[r2SCAN] trigonal CuNb₂CS₂ [P3m1]: bulk modulus = 164 GPa
[r²SCANh] cubic ordered Mg₀.₂₅Cd₀.₇₅S [P-43m]: magnetic moment = 0.00 μB/atom
[HSE06] Tl3OCl [P63/mmc]: calculated band gap = 1.99 eV
[r²SCAN+rVV10] trigonal Ge₃Te₂Se [P-3m1], (10-11) facet (remark: perhaps lowered by a distortion): surface energy = 0.37 J/m2
[PBEsol] orthorhombic SmNiGa₄ [Cmcm]: density = 8.00 g/cm³, energy above competing phases = -16 meV/atom, states at Fermi level = 0.34 per eV per atom
[r2SCAN] monoclinic CaTeO₃ [P2₁]: density = 4.17 g/cm³, energy above competing phases = 16 meV/atom, cohesive energy = 4.69 eV/atom
[r2SCAN] SmYS2 [R-3m]: density = 5.76 g/cm³, states at Fermi level = 0.431 per eV per atom
[r2SCAN] cubic Ti₆AuIn [Pm-3]: bulk modulus = 125 GPa
[r2SCAN] BaTe3 [P-421m], (301) surface (remark: perhaps lowered by a distortion): surface energy = 0.35 J/m2
[r²SCAN+DMFT at 600 K with a fixed double counting] monoclinic FeSiB [C2/m]: magnetic ions' share of the states at the poorer edge of the gap by DMFT, taken as 0 if there is no gap or a wide band sets it = 0.00 %, mean lasting moment of the Fe atoms by DMFT = 0.45 μB
[HSE06] weberite-type Na₂Te₂O₇: calculated least direct gap = 2.71 eV, calculated band gap with spin-orbit coupling = 2.70 eV
[r2SCAN] monoclinic Sr₂EuSbO₆ [P2₁/c]: volume = 14.4 Å³/atom
[HSE06, on r²SCAN+rVV10's cells] PtO [P42/mmc]: change in the HSE06 band gap for 1% of stretch in the plane = 36.6 meV
[r2SCAN] hexagonal Fe₃Ru [P-6m2]: volume = 12.7 Å³/atom
[r2SCAN] tetragonal PdSe [P4₂/m]: magnetic moment = 0.00 μB/atom
[r²SCAN+DMFT at 600 K] orthorhombic Ti₄ZnN₂ [Cmcm], double counting: following, bands: r2scan, kelvin: 600: magnetic ions' share of the states at the poorer edge of the gap by DMFT, taken as 0 if there is no gap or a wide band sets it = 0.00 %
[r2SCAN] tetragonal ThHg₂Sn [I4/mmm]: bulk modulus = 74 GPa
[r2SCAN] monoclinic ordered Hf₂.₅Zr₀.₅C₂ [C2/m], (201) facet (remark: perhaps lowered by a distortion): surface energy = 2.38 J/m2
[r²SCAN+rVV10] monoclinic ordered CuGaTe₀.₅S₁.₅ [C2]: density = 5.01 g/cm³, energy above competing phases = 40 meV/atom, cohesive energy = 3.83 eV/atom
[the RPA on a reaction (on r²SCAN's orbitals)] tetragonal K₄Mg₃H₁₀ [I4/mmm]: mean energy to give off all its H2 by the RPA = 1.25 eV per molecule
[r2SCAN] trigonal SrMg₂N₂ [P-3m1]: bulk modulus = 102 GPa
[HSE06] mitscherlichite (K₂CuCl₄·2H₂O): calculated least direct gap = 3.64 eV
[r2SCAN] TiCoPt [Cmcm]: density = 12.15 g/cm³, energy above competing phases = 59 meV/atom, cohesive energy = 5.64 eV/atom, states at Fermi level = 0.54 per eV per atom
[r2SCAN] trigonal SrMg₂P₂ [P-3m1]: bulk modulus = 58 GPa
[r²SCAN+U] hexagonal Co₃MnO₈ [P6₃mc]: volume = 9.5 Å³/atom
[r²SCAN+rVV10] ScSb5O9 [Cm]: volume = 15.3 Å³/atom
[r2SCAN] sillenite Bi₁₂ZrO₂₀: density = 8.96 g/cm³, energy above competing phases = 24 meV/atom, cohesive energy = 4.21 eV/atom
[r2SCAN] W7Mo [R-3m]: magnetic moment = 0.00 μB/atom
[HSE06+D3] hexagonal BaCoSiO₄ [P6₃]: largest atomic moment = 2.50 μB, magnetisation = 0.00 T, lead of parallel spins over the best other order = -2 meV per magnetic atom
[HSE06] AgHg2InSe4 [I-42m]: calculated least direct gap = 0.36 eV
[r2SCAN] La3Ni4Ga4 [I-43m], (100) surface: surface energy = 1.40 J/m2
[HSE06] monoclinic Ca₉Cu₂Zn₄O₁₄ [C2/m]: calculated least direct gap = 3.96 eV, density = 4.13 g/cm³, energy above competing phases = 45 meV/atom